DFT results

Q: What does CCSD(T)//ωB97X-D3(BJ) give for the gas-phase dissociative electron attachment e⁻ + GaMe2(OSiH3) → GaMe(OSiH3)⁻ + CH3 (remark: not checked against measurements)?
A: The thermodynamic energy threshold E$_{thr}$ at 0 K is 1.46 eV.

Task: estimate the r²SCAN-D4//ωB97X-D3(BJ) result for the gas-phase dissociative ionization e⁻ + Ni(CO)2(NCMe) → Ni(CO)(NCMe)⁺ + CO + 2 e⁻ (NCMe: acetonitrile) (remark: not checked against measurements; the double hybrid and the other functionals disagree).
Answer: thermodynamic energy threshold E$_{thr}$ at 0 K 8.45 eV

Task: estimate the ωB97M-V//ωB97X-D3(BJ) result for the gas-phase dissociative ionization e⁻ + Mo(MeCp) → Mo⁺ + MeCp + 2 e⁻ (remark: not checked against measurements).
Answer: thermodynamic energy threshold E$_{thr}$ at 0 K 9.15 eV

Task: estimate the B2GP-PLYP-D3(BJ)//ωB97X-D3(BJ) result for the gas-phase dissociative electron attachment e⁻ + Ca(allyl)2 → Ca(allyl)⁻ + allyl (remark: not checked against measurements).
Answer: thermodynamic energy threshold E$_{thr}$ at 0 K 1.71 eV

Q: What does B2GP-PLYP-D3(BJ)//ωB97X-D3(BJ) give for dissociative electron attachment to gas-phase InClI yielding Cl⁻ and InI (remark: not checked against measurements)?
A: The thermodynamic energy threshold E$_{thr}$ at 0 K is -1.59 eV.

Q: What does r²SCAN-D4//ωB97X-D3(BJ) give for the formation of the WF$_5$⁺/SH⁻ ion pair in electron collisions with free WF$_5$(SH) molecules (remark: not checked against measurements)?
A: The thermodynamic energy threshold E$_{thr}$ at 0 K is 9.16 eV.

Q: What does r²SCAN-D4//ωB97X-D3(BJ) give for the gas-phase dissociative electron attachment e⁻ + Ta(OH)2 → Ta(OH)⁻ + OH (remark: not checked against measurements; a ground state's spin is unsure)?
A: The thermodynamic energy threshold E$_{thr}$ at 0 K is 5.37 eV.

Q: What does ωB97M-V//ωB97X-D3(BJ) give for the gas-phase dissociative ionization e⁻ + ZnHF → ZnH + F⁺ + 2 e⁻ (remark: not checked against measurements)?
A: The thermodynamic energy threshold E$_{thr}$ at 0 K is 22.91 eV.

Task: estimate the CCSD(T)//ωB97X-D3(BJ) result for dissociative electron attachment to gas-phase CH$_2$(SiH$_3$)$_2$ yielding H⁻ and SiH$_3$CHSiH$_3$ (parent molecule: 1,3-disilapropane) (remark: not checked against measurements).
Answer: thermodynamic energy threshold E$_{thr}$ at 0 K 3.48 eV

Task: estimate the ωB97M-V//ωB97X-D3(BJ) result for the gas-phase dissociative ionization e⁻ + SiH2(SMe2) → SiH(SMe2)⁺ + H + 2 e⁻ (remark: not checked against measurements).
Answer: thermodynamic energy threshold E$_{thr}$ at 0 K 9.44 eV

Q: What does ωB97M-V//ωB97X-D3(BJ) give for the gas-phase dissociative electron attachment e⁻ + PMe3 → PMe2⁻ + CH3 (remark: not checked against measurements)?
A: The thermodynamic energy threshold E$_{thr}$ at 0 K is 2.55 eV.

Task: estimate the ωB97M-V//ωB97X-D3(BJ) result for electron-impact ion-pair formation from gas-phase NbCl$_5$(AsH$_3$) producing NbCl$_5$⁻ and AsH$_3$⁺ (remark: not checked against measurements; far from the other functionals).
Answer: thermodynamic energy threshold E$_{thr}$ at 0 K 6.71 eV

Q: What does r²SCAN-D4//ωB97X-D3(BJ) give for the gas-phase dissociative ionization e⁻ + MoMeCl4 → MoCl4 + CH3⁺ + 2 e⁻ (remark: not checked against measurements)?
A: The thermodynamic energy threshold E$_{thr}$ at 0 K is 11.11 eV.

Q: What does B2GP-PLYP-D3(BJ)//ωB97X-D3(BJ) give for the gas-phase electron-impact dissociative ionization WFCl$_4$ + e⁻ → F⁺ + WCl$_4$ + 2e⁻ (remark: not checked against measurements)?
A: The thermodynamic energy threshold E$_{thr}$ at 0 K is 21.71 eV.

Task: estimate the r²SCAN-D4//ωB97X-D3(BJ) result for the gas-phase dissociative electron attachment e⁻ + SiMe2F2 → SiMe2F + F⁻ (remark: not checked against measurements).
Answer: thermodynamic energy threshold E$_{thr}$ at 0 K 3.57 eV

Task: estimate the CCSD(T)//ωB97X-D3(BJ) result for the gas-phase dissociative electron attachment e⁻ + GaF2I → GaFI⁻ + F (remark: not checked against measurements).
Answer: thermodynamic energy threshold E$_{thr}$ at 0 K 2.09 eV

Task: estimate the ωB97M-V//ωB97X-D3(BJ) result for the gas-phase dissociative ionization e⁻ + ZrClBr → ZrBr + Cl⁺ + 2 e⁻ (remark: not checked against measurements; a ground state's spin is unsure).
Answer: thermodynamic energy threshold E$_{thr}$ at 0 K 18.34 eV

Q: What does PBE0-D3(BJ)//ωB97X-D3(BJ) give for gas-phase dissociative electron capture by [NiCl$_2$(py)] producing Cl⁻ and neutral [NiCl(py)] (py: pyridine) (remark: not checked against measurements)?
A: The thermodynamic energy threshold E$_{thr}$ at 0 K is -0.10 eV.

Q: What does r²SCAN-D4//ωB97X-D3(BJ) give for the gas-phase ion-pair formation e⁻ + Al(vinyl)Cl → Al(vinyl)⁺ + Cl⁻ + e⁻ (remark: not checked against measurements)?
A: The thermodynamic energy threshold E$_{thr}$ at 0 K is 7.92 eV.

Task: estimate the B2GP-PLYP-D3(BJ)//ωB97X-D3(BJ) result for dissociative electron attachment to gas-phase TeBr$_4$ yielding TeBr$_3$⁻ + Br (remark: not checked against measurements).
Answer: thermodynamic energy threshold E$_{thr}$ at 0 K -1.95 eV

Q: What does B2GP-PLYP-D3(BJ)//ωB97X-D3(BJ) give for the gas-phase dissociative ionization e⁻ + SiHMe2 → SiHMe + CH3⁺ + 2 e⁻ (remark: not checked against measurements)?
A: The thermodynamic energy threshold E$_{thr}$ at 0 K is 12.52 eV.

Task: estimate the r²SCAN-D4//ωB97X-D3(BJ) result for the gas-phase ion-pair formation e⁻ + GaBr3(NHMe2) → GaBr2(NHMe2)⁺ + Br⁻ + e⁻ (remark: not checked against measurements).
Answer: thermodynamic energy threshold E$_{thr}$ at 0 K 6.87 eV

Task: estimate the B2GP-PLYP-D3(BJ)//ωB97X-D3(BJ) result for the gas-phase dissociative ionization e⁻ + InMe(O2CH) → In(O2CH) + CH3⁺ + 2 e⁻ (remark: not checked against measurements).
Answer: thermodynamic energy threshold E$_{thr}$ at 0 K 10.39 eV

Q: What does CCSD(T)//ωB97X-D3(BJ) give for the gas-phase dissociative electron attachment e⁻ + tBuBr → tBu + Br⁻ (parent molecule: tert-butyl bromide) (remark: not checked against measurements)?
A: The thermodynamic energy threshold E$_{thr}$ at 0 K is -0.28 eV.

Task: estimate the PBE0-D3(BJ)//ωB97X-D3(BJ) result for the gas-phase dissociative ionization e⁻ + c-C5H10 → C5H9 (SMILES [CH]1CCCC1) + H⁺ + 2 e⁻ (parent molecule: cyclopentane).
Answer: thermodynamic energy threshold E$_{thr}$ at 0 K 17.52 eV

Q: What does r²SCAN-D4//ωB97X-D3(BJ) give for the gas-phase dissociative electron attachment e⁻ + MoMeF4 → MoF4 + CH3⁻ (remark: not checked against measurements)?
A: The thermodynamic energy threshold E$_{thr}$ at 0 K is 2.07 eV.

Task: estimate the PBE0-D3(BJ)//ωB97X-D3(BJ) result for gas-phase NCO⁺ formation via e⁻ + Zn(NCO)$_2$ → Zn(NCO) + NCO⁺ + 2e⁻ (remark: not checked against measurements).
Answer: thermodynamic energy threshold E$_{thr}$ at 0 K 16.05 eV

Q: What does CCSD(T)//ωB97X-D3(BJ) give for the gas-phase dissociative ionization e⁻ + SiMe2F → SiMeF⁺ + CH3 + 2 e⁻ (remark: not checked against measurements)?
A: The thermodynamic energy threshold E$_{thr}$ at 0 K is 11.16 eV.

Q: What does PBE0-D3(BJ)//ωB97X-D3(BJ) give for the gas-phase dissociative ionization e⁻ + Ru(Me-amd)(CO) → Ru(CO) + Me-amd⁺ (rearranged) + 2 e⁻ (Me-amd: N,N'-dimethylacetamidinato) (remark: not checked against measurements)?
A: The thermodynamic energy threshold E$_{thr}$ at 0 K is 11.56 eV.

Q: What does B2GP-PLYP-D3(BJ)//ωB97X-D3(BJ) give for the gas-phase dissociative electron attachment e⁻ + Mo(vinyl)F5 → Mo(vinyl)F4⁻ + F (remark: not checked against measurements)?
A: The thermodynamic energy threshold E$_{thr}$ at 0 K is 0.35 eV.

Task: estimate the ωB97M-V//ωB97X-D3(BJ) result for dissociative electron attachment to gas-phase BF(OH) yielding F⁻ and B(OH) (remark: not checked against measurements).
Answer: thermodynamic energy threshold E$_{thr}$ at 0 K 1.61 eV

Task: estimate the r²SCAN-D4//ωB97X-D3(BJ) result for the gas-phase dissociative electron attachment e⁻ + TeHMe → TeMe + H⁻ (remark: not checked against measurements).
Answer: thermodynamic energy threshold E$_{thr}$ at 0 K 1.96 eV